DFT results

Crystal; Symmetry; Case; Theory; Remark; Substitution energy [eV]
MgFeRh4Al2; P4/mmm; Zn substituting for Al (site 1 of 2), 1 in 8; r2SCAN meta-GGA; -; 1.62
Al₆Ge₅ (aluminum germanide); #167; Sb on the Ge site (6-fold site), 1 out of 30; HSE06 hybrid DFT; doubtful: the cell isn't fully relaxed; 0.69
RhHg₂ intermetallic; #123; Cd on the Hg site, 1 out of 16; r2SCAN meta-GGA; -; -0.28
MgYSc₄ intermetallic; #123; La on the Y site, 1 out of 4; HSE06 hybrid DFT; doubtful: it includes the strain energy of another functional's geometry; 0.03
CsLi₂Br₃ (cesium lithium bromide); #115; Se on the Br site (4-fold site), 1 out of 24; DFT (PBEsol); -; 3.03
YRu₄P₂ (yttrium ruthenium phosphide); #136; Fe on the Ru site, 1 out of 16; SevenNet-l3i5 (machine-learned potential); -; 0.10
Ga5AlN2As4; Cm; C substituting for N (site 1 of 2), 1 in 6; r2SCAN meta-GGA; -; 1.59
AuPSe₄; #2; As on the P site, 1 out of 6; HSE06+D3(BJ); -; 0.62
Y5Ir2; P-1; Ru substituting for Ir, 1 in 8; r2SCAN meta-GGA; -; 1.24
CuAlTe2; I-42d; Li substituting for Cu, 1 in 8; DFT (PBEsol); -; -1.34
SrCaPb₂Te₄ (strontium calcium lead telluride); #10; Bi on the Pb site (site 1 of 2), 1 out of 8; r2SCAN+rVV10; -; 1.69
CV₂; #164; F on the C site, 1 out of 9; DFT (PBEsol); -; -0.14
Th3P4-type La₃Se₄; -; Br on the Se site, 1 out of 16; r2SCAN meta-GGA; -; 0.90
Nb₃Si₂ (niobium silicide); #127; Ir on the Nb site (6-fold site), 1 out of 18; r2SCAN+SOC; -; 1.32
Al₆AsP₅; #8; Ge on the P site (site 2 of 3), 1 out of 15; DFT-LDA; doubtful: it includes the strain energy of another functional's geometry; 2.44
HfPd₆Al intermetallic; #123; Ag on the Pd site (next to 4 Hf and 8 Pd), 1 out of 24; HSE06 hybrid DFT; -; 0.98